Within r2SCAN meta-GGA, Cu3Au-type Ni3Pt ((110) biaxial strain, ε = -2%) is found to have a density of states within about 0.2 eV of the Fermi level of 1.135 states/eV per atom, a mean Fermi velocity of 3.105 10⁵ m/s, a spin polarisation near the Fermi level of -73.47 %, a largest spin moment on one atom of 0.869 μB, an energy relative to the unstrained cell of 11.23 meV/atom and a mean in-plane stress, positive in tension of -8.157 GPa.

BaAuIn2Ge in I4mm (on the lattice of BaAuAl2Ge) was studied in DFT (PBEsol), where its resistivity from phonons at 300 K (in the basal plane) equals 14.85 μΩ cm, its resistivity from phonons at 300 K (along c) equals 46.21 μΩ cm, its electron-phonon coupling constant λ equals 0.312 and its electrons' mean free path at 300 K equals 12.36 nm.

Ti3Cu4 in I4/mmm (+0.5% uniaxial strain along [001]) was studied in EAM (force field) (remark: doubtful: it relaxed to a cell whose proportions differ from the given one's by over 8%; without LO-TO splitting), where its highest zone-center phonon frequency equals 275 cm-1.

Within DFT (PBEsol), ScZrRuRh in P4mm is found to have an elastic constant C44 of 61.40 GPa, a Drude plasma energy (mean over directions) of 3.467 eV, a Drude plasma energy (in the basal plane) of 3.730 eV, a resistivity times mean free path, ρλ (mean over directions) of 21.30 10⁻¹⁶ Ω m², a resistivity times mean free path, ρλ (in the basal plane) of 17.88 10⁻¹⁶ Ω m² and a resistivity times mean free path, ρλ (along c) of 34.44 10⁻¹⁶ Ω m².

cubic Al4Bi3Sb in #215 was studied in HSE06 hybrid DFT, where its lowest optical phonon at the zone centre (negative if imaginary) equals 47.69 cm⁻¹.

half-Heusler TiCoAs in F-43m (at 4 GPa) was studied in SCAN, where its volume equals 14 Å³/atom.

orthorhombic Pt3Rb2Se4 in #69 was studied in r2SCAN meta-GGA, where its volume equals 28 Å³/atom.

Within DFT-LDA, tetragonal InNi6V in #123 is found to have a density of states within about 0.2 eV of the Fermi level of 0.303 states/eV per atom.

Ga3B2P5 in Imm2 was studied in SevenNet-0 (machine-learned potential), where its volume equals 17 Å³/atom.

Within rVV10, triclinic Ge3S6Se2Si in #1 (remark: doubtful: it relaxed to a cell whose proportions differ from the given one's by over 8%) is found to have a hole mass (harmonic mean over directions) of 1.460 m_e, a shear modulus (Hill average) of 7.52 GPa, a Young's modulus (Hill average) of 19.83 GPa, a highest zone-centre vibration of the computed cell of 512.3 cm⁻¹, an energy of mixing from Si2S3Se and Ge2S3Se in the Cm structure of 2.185 meV/atom and a Poisson's ratio (Hill average) of 0.318.

tetragonal Hg4S5Zn in #119 (ε_[100] = -0.5%, uniaxial) was studied in r2SCAN meta-GGA, where its energy relative to the unstrained cell equals 0.096 meV/atom and its uniaxial stress, positive in tension equals -0.250 GPa.

Within DD-RSH-CAM, trigonal Ga5N8Sc3 in #156 is found to have a calculated smallest direct gap of 3.741 eV.

cubic AlHfIr in #216 was studied in r2SCAN meta-GGA, where its bulk modulus equals 155 GPa.

Within rev-vdW-DF2, AsSeBr in P63mc (remark: doubtful) is found to have a lattice thermal conductivity along the c axis at 300 K of 0.727 W/(m K).

Within HSE06 hybrid DFT, Eu4PtPd in C2/m is found to have a net magnetic moment of 4.7 μB/atom.

Zr8Co2FeNi in P422 was studied in DFT (PBEsol), where its formation energy equals -0.3 eV/atom.